First-principles data

Task: estimate the PBEsol on rescaled r²SCAN geometries result for cleavage through a sheet of interstitial N in the (100) plane of Mo (molybdenum) (Im-3m) (2.52 N per nm² or 1 per 4 primitive cells of the plane, neutral cell, cut between atomic planes 1.58 Å apart) (remark: not checked against measurements; may be of another magnetic state).
Answer: change in rigid work of separation per N atom relative to the pure crystal -1.97 eV, ideal cleavage strength (rigid separation, estimated at the opening where the r2SCAN stress peaks) 39.4 GPa and estimated change in peak cohesive stress (σ$_{max}$ − σ$_{max}$,pure)/σ$_{max}$,pure at the r2SCAN peak-traction opening -6.5 %

Q: What does PBE0-D3(BJ)//ωB97X-D3(BJ) give for the protonolysis reaction MoF$_{5}$ + HN(CH$_{3}$)$_{2}$ → Mo(N(CH$_{3}$)$_{2}$)F$_{4}$ + HF in the gas phase (remark: the same calculation in ωB97M-V missed its lab check on activation energies)?
A: The activation enthalpy ΔH‡ at 298 K for the doublet pathway from isolated reactants is -19.1 kJ/mol.

Task: estimate the r²SCAN with semicore states result for an O atom (bonded to 2 In and 2 Ga at 1.88 to 2.45 Å) in amorphous InGaO_x (In/Ga = 1/1) (defect-free, quenched sample 7) (remark: such values missed their lab check; a learned potential made the glass).
Answer: ¹⁷O quadrupolar coupling constant C_Q 3.01 MHz

Task: estimate the harmonic transition-state theory on RPBE//rev-vdW-DF2 result for Mo(HCl)(NH)* dissociation to Mo(NH)* + HCl* on β-Mo$_{2}$N(001) (Mo/N termination).
Answer: log10 of the forward rate constant in s⁻¹ at 200 °C 8.1, log10 of the forward rate constant in s⁻¹ at 300 °C 8.8 and log10 of the forward rate constant in s⁻¹ at 400 °C 9.4

Q: What does HSE06//r²SCAN+rVV10 give for the reaction 1/2 F2(g) → F(surface) on GaAs(110) slab, initially bare, with F surface coverage of 5.9 atoms per square nanometre (1.35 nm² cell) (remark: r2SCAN+rVV10 missed its lab check on metals; a rebuilt layer, which a real surface needn't reach)?
A: The mean reaction energy between zero coverage and this coverage is -3.46 eV and the mean ΔE$_{rxn}$ from 4.4 nm⁻² up to this coverage is -3.75 eV.

Q: What does PBEsol (partly with r²SCAN force constants) + T-matrix and Boltzmann transport give for manganese incorporated on the gallium sublattice in alpha-gallium oxide (charge +1, 3 unpaired electrons, no free-carrier scattering, 1e20 defects/cm³) (remark: the same calculation in r2SCAN missed its lab check on dopants that give free carriers; the defect's scattering is probably a little low; leaves out scattering by the defect's spin or reorientation)?
A: The mode-averaged phonon-defect scattering rate at 1.5 THz with only the interatomic force constants (IFCs) perturbed is 0.33 ns⁻¹, the mode-averaged phonon-defect scattering rate at 2 THz with only the interatomic force constants (IFCs) perturbed is 1.3 ns⁻¹, the mode-averaged phonon-defect scattering rate at 3 THz with only the interatomic force constants (IFCs) perturbed is 13 ns⁻¹, the mode-averaged phonon-defect scattering rate at 4 THz with only the interatomic force constants (IFCs) perturbed is 35 ns⁻¹, the mode-averaged phonon-defect scattering rate at 6 THz with only the interatomic force constants (IFCs) perturbed is 29 ns⁻¹ and the mode-averaged phonon-defect scattering rate at 8 THz with only the interatomic force constants (IFCs) perturbed is 58 ns⁻¹.

Q: What does r²SCAN+rVV10 give for the etch step (*C)3CH + F(g) → (*C)3C• + HF(g) (F• taking H) on diamond(111) with every top-layer C capped by a single H (0.88 nm² cell) (remark: this method missed its lab check on barriers; no saddle was found; semilocal DFT tends to lower or remove radicals' barriers)?
A: The activation energy referenced to the starting configuration of the path is 0.00 eV and the effective activation energy E$_{a}$,eff (largest uphill climb from any state to a later one, desorption included) is 0.49 eV.

Q: What does ωB97X-D3(BJ) give for the gas-phase protolysis YCp3 + HI → YCp2I + CpH?
A: The entropy change from separated reactants to the transition state on the singlet potential energy surface at 298 K and 1 bar is -144.4 J/(mol K) and the ZPE(TS) − ΣZPE(isolated reactants) for the singlet path is 1.1 kJ/mol.

Task: estimate the DFT-r2SCAN result for RuO$_{2}$ (ruthenium dioxide) (P4$_{2}$/mnm) (rutile-type structure, in shear on (010) along [001], other stresses relaxed) (remark: run without spin, though a magnetic state lies lower at the highest stress).
Answer: true stress in shear at 21% strain 24.2 GPa and true stress in shear at 24.5% strain 27.2 GPa

Task: estimate the r²SCAN+rVV10 result for the band of the bend of OH bonded to Si (mixed with the Si-O stretch of OH bonded to Si; motion of the slab's own bonds; 4 modes per cell) at the reacting site after the step O-SiMe3* + SiCl4 → O-SiCl3* + SiMe3Cl (earlier: SiMe3(NMe2) binds at O-H and loses NMe2 as HNMe2) on α-cristobalite SiO2(101) with 4.9 single silanols per nm² (1.6 nm² cell) (remark: such values missed their lab check in r2SCAN+rVV10; the product may have lower forms).
Answer: lowest harmonic frequency in the band 863 cm^-1, harmonic vibrational frequency of the band's highest mode 914 cm^-1, harmonic frequency ω seen with the IR field perpendicular to the surface plane 906 cm^-1 and infrared absorption wavenumber (harmonic approx., in-plane field) 872 cm^-1

Task: estimate the DD-RSH-CAM result for interstitial Ni in In4AsP3 (P-43m) (an ordered alloy) (remark: a lower state may be missing; less sure for a partly filled d or f shell; this method missed its lab check).
Answer: (+2/+1) level relative to the valence band maximum 0.69 eV and (+2/+1) level's depth below the conduction band minimum 0.48 eV

Task: estimate the r²SCAN with a full core hole result for an O atom (neighbours In at 2.08 Å (which has 5 O), In at 2.10 Å (6 O), In at 2.24 Å (6 O); 2.49 Å from the defect) at an O vacancy (charge 0; the missing O was bonded to 4 In; nearest metals In at 1.9 Å, In at 2.1 Å, In at 2.2 Å, In at 2.6 Å and In at 3.6 Å) in amorphous In-Ga oxide (In:Ga = 2:1) (1 eV broadening, energy scale calibrated to ZnO's measured peak) (remark: such values missed their lab check; a learned potential made the glass; it may ionize in a larger cell).
Answer: oxygen K-edge photoabsorption onset (defined by σ reaching 0.25 Mb) 531.22 eV, centre of gravity of the oxygen K-edge X-ray absorption spectrum over 528–548 eV 538.26 eV, energy position of peak 1 of 3 in the O K-edge X-ray absorption near-edge structure 532.7 eV, absorption peak position E$_{peak}$ at the O K edge (peak 2 of 3) 535.5 eV and O K-edge photoabsorption peak location (no. 3 of 3) 538.5 eV